DFT (PBEsol) run on SnSiO4 (P63mc), on the lattice of SiGeO4 (remark: doubtful) finished: calculated band gap = 4.31 eV
DFT (PBEsol) run on B2 LiHg finished: density of states within about 0.2 eV of the Fermi level = 0.312 states/eV per atom, mean Fermi velocity = 11.62 10⁵ m/s
HSE06@PBE run on NaBiCl₄, 2D sheet finished: ionization energy = 8.15 eV
PET-OMat-S+D3(BJ) (machine-learned potential) run on MgZnHf2O6 (R3), -0.5% biaxial strain in the (11-20) plane finished: energy relative to the unstrained cell = 0.507 meV/atom, mean in-plane stress, positive in tension = -1.449 GPa
SevenNet-0+D3(BJ) (machine-learned potential) run on MgZnAl₄O₈ (F4̄3m, #216) finished: shear modulus (Hill average) = 90.17 GPa, Young's modulus (Hill average) = 233.4 GPa, elastic constant C11 = 263.4 GPa, elastic constant C12 = 151.5 GPa, elastic constant C44 = 124.2 GPa, Poisson's ratio (Hill average) = 0.294
SevenNet-l3i5 (machine-learned potential) run on RuSTe (Cm, #8), biaxial ε_∥ = +1%, (001) plane finished: volume = 20.8 Å³ per atom
DFT (PBE) run on Ge₃Si₃N₈ (P6̄, #174), biaxial ε_∥ = +3.6%, (0001) plane finished: mean in-plane stress, positive in tension = 14.91 GPa
r2SCAN+rVV10 run on ZrSi₃O₈ (C2, #5) finished: electron effective mass = 0.65 electron masses
DFT (PBE) run on LaYAl₂O₆ (I4̄2m, #121) finished: hole mass (harmonic mean over directions) = 1.078 m_e
SCAN run on InAlP2 (R3m), at 8 GPa finished: volume = 21.0 Å³ per atom
PET-OMAD-S (machine-learned potential) run on HfTi₃N₂ (Pmn2₁, #31), biaxial ε_∥ = +1.2%, (001) plane finished: volume = 13.0 Å³ per atom
SevenNet-0+D3(BJ) (machine-learned potential) run on Mg₂SnSiO₆ (R3, #146) finished: elastic constant C44 = 69.30 GPa, Poisson's ratio (Hill average) = 0.282, longitudinal speed of sound in a polycrystal = 7.605 km/s, transverse speed of sound in a polycrystal = 4.188 km/s, elastic Debye temperature = 642.4 K